Simulation summary

free-standing (111) slab of polar orthorhombic (Pca21) ZrO2 with 4 cation layers, c-axis polarization, 1×2 surface periodicity, positive face gaining and negative face losing 1 O²⁻ per 92 Å²
functional: r2SCAN+rVV10
remark: not checked against measurements
mean QTAIM charge of the cations in cation plane 1 from the surface at the positive end of the polarization: 2.64 e
mean QTAIM charge of the cations in cation plane 2 from the surface at the positive end of the polarization: 2.67 e
mean QTAIM charge of the cations in cation plane 3 from the surface at the positive end of the polarization: 2.68 e
mean QTAIM charge of the cations in cation plane 4 from the surface at the positive end of the polarization: 2.64 e

isolated slab with 5 metal-atom layers built from bulk antipolar Pbca HfO2 in the (210) orientation, Miller indices referred to a 10.0 × 5.2 × 5.0 Å cell, clean surface
functional: r2SCAN+rVV10
remark: not checked against measurements
mean QTAIM charge of the cations in cation plane 1 from the surface with the higher vacuum level: 2.58 e
mean QTAIM charge of the cations in cation plane 2 from the surface with the higher vacuum level: 2.65 e
mean QTAIM charge of the cations in cation plane 3 from the surface with the higher vacuum level: 2.66 e
mean QTAIM charge of the cations in cation plane 4 from the surface with the higher vacuum level: 2.64 e
mean QTAIM charge of the cations in cation plane 5 from the surface with the higher vacuum level: 2.58 e

slab model of the monoclinic Hf0.5Zr0.5O2 (100) surface (P21/c, free-standing, 6 cation layers), alternating Hf and Zr planes, 1 O per surface per 27 Å² cell replaced by 2 Cl each
functional: r2SCAN+rVV10
remark: not checked against measurements
average net cation charge from Bader analysis in cation layer 1 from the surface, mean of both surfaces: 2.55 e
average net cation charge from Bader analysis in cation layer 2 from the surface, mean of both surfaces: 2.66 e
average net cation charge from Bader analysis in cation layer 3 from the surface, mean of both surfaces: 2.66 e